DFT results

[r2SCAN+rVV10] SiO2(101) (α-cristobalite, 4.9 single silanols/nm²), band of the scissor of CH2 bonded to two C (mixed with the bend of CH bonded to two C and Ir; C-C stretch of CH bonded to two C and Ir; 3 modes per cell) at the reacting site after the step O-H* + Ir(MeCp)(chd) → O-Ir(chd)* + MeCpH (chd = 1,3-cyclohexadiene), 1.6 nm² per periodic cell (remark: such values missed their lab check in r2SCAN+rVV10; the product may have lower forms): minimum harmonic wavenumber among the band's modes = 1440 cm^-1, upper end of the band's harmonic frequency range = 1479 cm^-1